DFT results

A Ti–C defect pair (Ti_{In}–C_{O}) in bixbyite indium oxide (#206) (charge +2, spin 1/2, on the In site with 6 O at a mean 2.19 Å, about C1 symmetry, nucleus: In with 5 O at 2.13 to 2.22 Å and 1 C at 2.46 Å, 2.46 Å from the atom with the most spin) was studied in PBEsol on HSE06 geometries, where its indium-115 quadrupole coupling constant eQV_zz/h equals 137 MHz and its Voronoi atomic spin population ρ equals 0.046 electrons. Within r²SCAN on HSE06 geometries, a vacancy–N defect pair (V_{In}–N_{O}) in IGZO (#10) (Ga and Zn ordered in rows, charge -1, spin 1/2, on the In site with 6 O at a mean 2.19 Å and the O site with 1 Ga and 3 In at a mean 2.15 Å, about C1 symmetry, nucleus: In with 5 O at 2.03 to 2.18 Å, 3.34 Å from the atom with the most spin) (remark: this charge is never the stable one) is found to have an indium-115 quadrupole coupling constant eQV_zz/h of 351 MHz and a Voronoi atomic spin population ρ of 0.004 electrons. Within DD-PBE0 on HSE06 geometries, a H–In defect pair (H_{i}–In_{Sn}) in rutile tin dioxide (#136) (charge +1, spin 1/2, about C1 symmetry, nucleus: In with 6 O at 2.06 to 2.31 Å, part of the defect, 2.3 Å from the atom with the most spin) is found to have an indium-115 quadrupole coupling constant eQV_zz/h of 220 MHz and a Voronoi atomic spin population ρ of -0.004 electrons. An In–Ag defect pair (In_{Zn}–Ag_{Zn}) in zincite (zinc oxide) (charge +1, spin 1/2, about C1 symmetry, nucleus: In with 4 O at 2.01 to 2.06 Å, part of the defect, 3.55 Å from the atom with the most spin) was studied in DD-PBE0 on HSE06 geometries, where its indium-115 quadrupole coupling constant eQV_zz/h equals -95.1 MHz and its Voronoi atomic spin population ρ equals 0.000 electrons. Within PBEsol on HSE06 geometries, a Li–In defect pair (Li_{i}–In_{Hf}) in monoclinic hafnium oxide (charge +1, spin 1/2, about C1 symmetry, nucleus: In with 7 O at 2.11 to 2.46 Å and 1 Li at 2.36 Å, part of the defect, 4.44 Å from the atom with the most spin) is found to have an indium-115 quadrupole coupling constant eQV_zz/h of 159 MHz and a Voronoi atomic spin population ρ of 0.005 electrons.